Simulation summary

Ba8Bi4O17 (space group Cm, no. 8) by r²SCAN => maximum clamped-ion Pockels coefficient 8.76 pm/V
ordered CdTe0.5Se0.5 (space group P-4m2, no. 115), free holes by r2SCAN + spin-orbit coupling (remark: The undoped crystal's own electrons and holes change the coefficient by 10 μV/K or more up to 10¹⁸ per cm³ at 900 K, and the second set's often at heavier doping and lower temperature too. Those values hang on the gap, and on giving electrons and holes the same relaxation time. r2SCAN usually makes a gap too narrow. HSE06 gives these bands a gap of 1.11 eV) => peak τ-scaled power factor σS²/τ at 300 K 5.8 ×10¹⁰ W/(m K² s), peak τ-scaled power factor σS²/τ at 600 K 18 ×10¹⁰ W/(m K² s), peak τ-scaled power factor σS²/τ at 900 K 39 ×10¹⁰ W/(m K² s)
SrCo3(P2O7)2 (space group P21/c, no. 14), calculated at 600 K by r2SCAN+U => 3rd-order/2nd-order force ratio in percent for thermal displacements with classical statistics 19, percent 4-phonon contribution to τ⁻¹ of heat-carrying phonons 12, percentage of lattice thermal conductivity from wave-like tunnelling 36
Sr2LaTaN4 (space group Pmn21, no. 31) by r²SCAN (remark: signs depend on the cell's orientation) => piezoelectric stress coefficient e15 0.31 C/m², piezoelectric stress coefficient e24 0.17 C/m², piezoelectric stress coefficient e31 0.40 C/m², piezoelectric stress coefficient e32 0.60 C/m², piezoelectric stress coefficient e33 -1.60 C/m²
Hf2AlN MAX phase (space group P63/mmc) by r²SCAN => average Hf vibrational frequency ωav 145 cm^-1, average Al vibrational frequency ωav 236 cm^-1, average N vibrational frequency ωav 511 cm^-1
Y2CrVO8 (space group F222, no. 22) by r2SCAN+U (remark: without LO-TO splitting) => top zone-centre optical mode 910 cm^-1
CoAs2O4 (space group P42/m), at 300 K by r2SCAN+U => 50% thermal conductivity accumulation frequency at 100 nm grain size 63 cm^-1, 90% thermal conductivity accumulation frequency at 100 nm grain size 246 cm^-1
SrCuInS3 (space group P21/m, no. 11) by r2SCAN + spin-orbit coupling (remark: The undoped crystal's own electrons and holes change the coefficient by 10 μV/K or more up to 10¹⁸ per cm³ at 900 K, and the second set's often at heavier doping and lower temperature too. Those values hang on the gap, and on giving electrons and holes the same relaxation time. r2SCAN usually makes a gap too narrow. HSE06 gives these bands a gap of 1.67 eV) => undoped Seebeck coefficient at 600 K in the density-of-states scattering model -761 μV/K, undoped Seebeck coefficient at 900 K in the density-of-states scattering model -471 μV/K